HSE06 hybrid DFT predicts that a substitutional nitrogen impurity at the oxygen site paired with a substitutional carbon impurity at the silicon site (NO–CSi) in α-quartz SiO2 (charge state 0, total spin 1/2, approximate point group C1) has a N↑ − N↓ summed over all C atoms of -0.01 electrons, a N↑ − N↓ summed over all N atoms of 0.86 electrons, a N↑ − N↓ summed over all O atoms of 0.13 electrons and a N↑ − N↓ summed over all Si atoms of 0.01 electrons. DD-PBE0 on HSE06 geometries gives oxygen in an interstitial position paired with a substitutional nitrogen impurity at the carbon site (O_{i}–N_{C}) in 4H-SiC [P6_3mc] (4H, C(k) site, q = 0, S = 1/2, approx. Cs symmetry) (remark: this charge is never the stable one) a N↑ − N↓ summed over all C atoms of 0.27 electrons, a N↑ − N↓ summed over all N atoms of 0.06 electrons, a N↑ − N↓ summed over all O atoms of 0.01 electrons and a N↑ − N↓ summed over all Si atoms of 0.67 electrons. PBEsol on HSE06 geometries predicts that hydrogen in an interstitial position paired with a substitutional carbon impurity at the oxygen site (H_{i}–C_{O}) in beta-Ga2O3 (charge state 0, total spin 1/2, O site with CN = 3 (avg. O–Ga 1.91 Å), point group ≈ Cs) (remark: this charge is never the stable one) has a N↑ − N↓ summed over all C atoms of 0.55 electrons, a N↑ − N↓ summed over all Ga atoms of 0.11 electrons, a N↑ − N↓ summed over all H atoms of 0.05 electrons and a N↑ − N↓ summed over all O atoms of 0.29 electrons. r2SCAN on HSE06 geometries gives a substitutional sulfur impurity paired with a substitutional carbon impurity (SSi–CSi) in c-Si (q = +1, S = 1/2, approximately C_3v symmetry) (remark: sensitive to the k-mesh) a N↑ − N↓ summed over all C atoms of 0.54 electrons, a N↑ − N↓ summed over all S atoms of 0.02 electrons and a N↑ − N↓ summed over all Si atoms of 0.44 electrons. HSE06 hybrid DFT predicts that a vacant oxygen site paired with a substitutional carbon impurity at the oxygen site (VO–CO) in bixbyite In2O3 [Ia-3] (charge state +1, total spin 1/2, approximate point group C1) (remark: this charge is never the stable one) has a N↑ − N↓ summed over all C atoms of 0.74 electrons, a N↑ − N↓ summed over all In atoms of 0.05 electrons and a N↑ − N↓ summed over all O atoms of 0.21 electrons. HSE06 hybrid DFT predicts that a substitutional carbon impurity at the oxygen site (CO) in polar orthorhombic HfO2 [Pca2_1] (defect charge +1, S = 1/2, O position (4 × Hf, d_avg = 2.18 Å), ~C1 point symmetry) (remark: the electron may be partly the host's own) has a N↑ − N↓ summed over all C atoms of 0.65 electrons, a N↑ − N↓ summed over all Hf atoms of 0.11 electrons and a N↑ − N↓ summed over all O atoms of 0.25 electrons. r2SCAN on HSE06 geometries predicts that a substitutional carbon impurity at the oxygen site (CO) in rock-salt MgO (q = -1, S = 1/2, approximately D_3d symmetry) has a N↑ − N↓ summed over all C atoms of 0.70 electrons, a N↑ − N↓ summed over all Mg atoms of 0.16 electrons and a N↑ − N↓ summed over all O atoms of 0.14 electrons. DD-PBE0 on HSE06 geometries predicts that a vacant nitrogen site paired with a substitutional carbon impurity at the nitrogen site (VN–CN) in sinoite (Si2N2O) (charge state +3, total spin 1/2, approximate point group C1) has a N↑ − N↓ summed over all C atoms of 0.82 electrons, a N↑ − N↓ summed over all N atoms of 0.08 electrons, a N↑ − N↓ summed over all O atoms of 0.06 electrons and a N↑ − N↓ summed over all Si atoms of 0.04 electrons. PBEsol on HSE06 geometries predicts that carbon in an interstitial position (C_{i}) in beta-Si3N4 (charge state +1, total spin 1/2, approximate point group C1) has a N↑ − N↓ summed over all C atoms of 0.60 electrons, a N↑ − N↓ summed over all N atoms of 0.26 electrons and a N↑ − N↓ summed over all Si atoms of 0.14 electrons. PBEsol on HSE06 geometries gives a substitutional fluorine impurity (FC) in C [Fd-3m] (Q = -2, S = 1/2, point group ~Cs) a N↑ − N↓ summed over all C atoms of 0.93 electrons and a N↑ − N↓ summed over all F atoms of 0.07 electrons. PBEsol on HSE06 geometries predicts that hydrogen in an interstitial position paired with a substitutional carbon impurity at the silicon site (H_{i}–C_{Si}) in zinc-blende SiGe (chemically ordered alloy, defect charge 0, spin state S = 1/2, approximate point group C3v) has a N↑ − N↓ summed over all C atoms of 0.05 electrons, a N↑ − N↓ summed over all Ge atoms of 0.57 electrons, a N↑ − N↓ summed over all H atoms of 0.10 electrons and a N↑ − N↓ summed over all Si atoms of 0.28 electrons.